r2SCAN predicts that MoCoNi2Si5 (No. 119) has a D(E) averaged from about 0.2 eV below to about 0.2 eV above EF of 0.369 states/eV per atom.

HSE06 gives the (100) facet of Ni6SnTe2 (No. 107) (3.7 Å film) a D(E) averaged from about 0.2 eV below to about 0.2 eV above EF of 0.458 states/eV per atom.

HISS gives the (010) facet of Zr2Ta2MoC5 (No. 44) (9.0 Å film) a D(E) averaged from about 0.2 eV below to about 0.2 eV above EF of 0.228 states/eV per atom.

PBEsol predicts that the (110) facet of TaRuO4 (No. 109) (9.6 Å film) has a D(E) averaged from about 0.2 eV below to about 0.2 eV above EF of 0.408 states/eV per atom, a spin polarization near the Fermi level of -13.18 % and a maximum local spin moment of 0.586 μ_B.

r2SCAN gives the (001) facet of Ag2ZnF5 (No. 63) (5.3 Å film) a D(E) averaged from about 0.2 eV below to about 0.2 eV above EF of 0.635 states/eV per atom.

HSE06 predicts that the (11-20) surface of MgLaNi2P2 (P-3m1) (5.9 Å film) has a D(E) averaged from about 0.2 eV below to about 0.2 eV above EF of 0.265 states/eV per atom.

HSE06 gives the (100) surface of Ta2Ni3 (P4/nmm) (4.7 Å film) a D(E) averaged from about 0.2 eV below to about 0.2 eV above EF of 0.688 states/eV per atom.

HISS predicts that the (010) surface of V5Mo (C2/m) (8.5 Å film) has a D(E) averaged from about 0.2 eV below to about 0.2 eV above EF of 0.842 states/eV per atom.

PBEsol predicts that the (100) facet of Mn2Fe5Al (No. 139) (3.9 Å film) (remark: doubtful) has a D(E) averaged from about 0.2 eV below to about 0.2 eV above EF of 1.182 states/eV per atom, a spin polarization near the Fermi level of 12.87 % and a maximum local spin moment of 2.519 μ_B.

HSE06 predicts that the (10-11) facet of ZrTa2Ir2Ga2 (No. 166) (3.7 Å film) has a D(E) averaged from about 0.2 eV below to about 0.2 eV above EF of 0.859 states/eV per atom.

r2SCAN gives the (10-10) facet of Mg3Pd4Al2 (No. 164) (11.3 Å film) a D(E) averaged from about 0.2 eV below to about 0.2 eV above EF of 0.342 states/eV per atom.

HSE06 predicts that the (110) surface of HfZr5In4 (P4/mmm) (6.6 Å film) has a D(E) averaged from about 0.2 eV below to about 0.2 eV above EF of 0.871 states/eV per atom.

r2SCAN predicts that the (0001) facet of Fe4Co3 (No. 166) (5.7 Å film) has a D(E) averaged from about 0.2 eV below to about 0.2 eV above EF of 0.337 states/eV per atom and a maximum local spin moment of 3.245 μ_B.

LDA predicts that the (100) facet of SrScSn (No. 129) (4.8 Å film) has a D(E) averaged from about 0.2 eV below to about 0.2 eV above EF of 1.818 states/eV per atom.

r2SCAN predicts that a slab model of the (10-10) surface of WCr2 (about 8 Å thick, with Mo for the outermost Cr) has a D(E) averaged from about 0.2 eV below to about 0.2 eV above EF of 1.030 states/eV per atom.

PBEsol predicts that FeCoSi (No. 189) has a D(E) averaged from about 0.2 eV below to about 0.2 eV above EF of 0.834 states/eV per atom, a spin polarization near the Fermi level of -48.92 %, a polycrystalline shear modulus in the Voigt-Reuss-Hill approximation of 84.95 GPa, a Young's modulus E in the Hill approximation of 224.7 GPa, a C11 of 310.9 GPa and a C12 of 135.8 GPa.

r2SCAN+rVV10 predicts that Zr2CoSi (No. 26) has a D(E) averaged from about 0.2 eV below to about 0.2 eV above EF of 0.901 states/eV per atom.

N12 gives the (100) facet of Sc2Cu2Sn (No. 127) (10.6 Å film) (remark: doubtful) a D(E) averaged from about 0.2 eV below to about 0.2 eV above EF of 0.832 states/eV per atom.

HSE06 predicts that the (10-10) surface of Pd4Cu3Al2 (P-3m1) (10.9 Å film) (remark: doubtful) has a D(E) averaged from about 0.2 eV below to about 0.2 eV above EF of 0.270 states/eV per atom.

HISS predicts that the (11-20) facet of BaIrNiCu (No. 160) (6.3 Å film) has a D(E) averaged from about 0.2 eV below to about 0.2 eV above EF of 0.388 states/eV per atom.

optB88-vdW predicts that the (10-10) facet of AuPd2InSn2 (No. 164) (15.9 Å film) has a D(E) averaged from about 0.2 eV below to about 0.2 eV above EF of 0.481 states/eV per atom.

r2SCAN predicts that the (010) facet of Co6Ga5Al (No. 65) (12.0 Å film) has a D(E) averaged from about 0.2 eV below to about 0.2 eV above EF of 0.497 states/eV per atom.

r2SCAN predicts that a slab model of the (110) surface of BeSnSb2 (about 11 Å thick (on the ordered crystal's own axes), with Bi for the outermost Sb) has a D(E) averaged from about 0.2 eV below to about 0.2 eV above EF of 0.060 states/eV per atom.

HSE06 predicts that the (11-20) surface of La3P2S (P-3m1) (6.3 Å film) has a D(E) averaged from about 0.2 eV below to about 0.2 eV above EF of 0.347 states/eV per atom.

HSE03 gives the (001) facet of V3Ru (No. 63) (10.4 Å film) a D(E) averaged from about 0.2 eV below to about 0.2 eV above EF of 0.740 states/eV per atom.

PBEsol predicts that the (110) facet of Ti2CrAg (No. 123) (4.3 Å film) has a D(E) averaged from about 0.2 eV below to about 0.2 eV above EF of 1.066 states/eV per atom.

LDA gives the (101) facet of Mg2PdSn2 (No. 141) (9.1 Å film) a D(E) averaged from about 0.2 eV below to about 0.2 eV above EF of 0.222 states/eV per atom.

HISS gives the (11-20) facet of CaY3 (No. 187) (5.4 Å film) a D(E) averaged from about 0.2 eV below to about 0.2 eV above EF of 1.244 states/eV per atom.

HISS predicts that the (110) facet of Ti3Cu2 (No. 139) (4.3 Å film) has a D(E) averaged from about 0.2 eV below to about 0.2 eV above EF of 0.525 states/eV per atom.

PBEsol gives the (101) facet of Ti2TaMn3 (No. 123) (11.3 Å film) (remark: doubtful) a D(E) averaged from about 0.2 eV below to about 0.2 eV above EF of 1.108 states/eV per atom.

LDA predicts that the (001) surface of RhSb (Pnma) (6.3 Å film) has a D(E) averaged from about 0.2 eV below to about 0.2 eV above EF of 0.428 states/eV per atom.

r2SCAN gives the (100) facet of HfTi2Ga2 (No. 127) (3.6 Å film) a D(E) averaged from about 0.2 eV below to about 0.2 eV above EF of 1.334 states/eV per atom.